Q: What does r2SCAN with HSE06 band edges give for Si vacancy in FeSi-type RuSi (P213) (remark: further charges may be stable)?
A: The zero-phonon line for hole capture in charge state -3 is 0.47 eV, the Franck-Condon shift d$_{FC}$ for capture of a hole by a center of charge -3 is 0.02 eV, the PL peak position for radiative hole capture by the -3 charge state is 0.45 eV and the emission FWHM at 300 K for hole capture in charge state -3 is 0.08 eV.

Q: What does r2SCAN with HSE06 band edges give for a $\mathrm{V_{F}}$ center in rhodium(III) fluoride (R-3c)?
A: The zero-phonon line for hole capture in charge state -1 is 1.95 eV, the Franck-Condon shift d$_{FC}$ for capture of a hole by a center of charge -1 is 0.32 eV, the mean phonon energy E$_{ph}$ for capture of a hole by the -1 charge state is 17 meV, the lower limit on the Huang–Rhys factor for hole capture by a center of charge -1 is 18.6, the classical barrier ΔE$_b$ for non-radiative hole capture in the -1 charge state is 2.04 eV and the PL peak position for radiative hole capture by the -1 charge state is 1.62 eV.

Q: What does r2SCAN with HSE06 band edges give for a $\mathrm{Sn_{Mg}}$ center in B2 Mg1 O6 Sn1 (R-3) (remark: further charges may be stable)?
A: The zero-phonon line for hole capture in charge state 0 is 3.96 eV, the Franck-Condon shift d$_{FC}$ for capture of a hole by a center of charge 0 is 1.23 eV, the mean phonon energy E$_{ph}$ for capture of a hole by the 0 charge state is 73 meV, the lower limit on the Huang–Rhys factor for hole capture by a center of charge 0 is 16.8, the classical barrier ΔE$_b$ for non-radiative hole capture in the 0 charge state is 1.51 eV and the PL peak position for radiative hole capture by the 0 charge state is 2.73 eV.

Task: estimate the r2SCAN with HSE06 band edges result for a $\mathrm{Br_{S}}$ center in Ir1 P1 S1 (P2$_1$3) (remark: further charges may be stable).
Answer: zero-phonon line for hole capture in charge state 0 2.26 eV, Franck-Condon shift d$_{FC}$ for capture of a hole by a center of charge 0 0.28 eV, mean phonon energy E$_{ph}$ for capture of a hole by the 0 charge state 39 meV, lower limit on the Huang–Rhys factor for hole capture by a center of charge 0 7.1, classical barrier ΔE$_b$ for non-radiative hole capture in the 0 charge state 3.54 eV and PL peak position for radiative hole capture by the 0 charge state 1.98 eV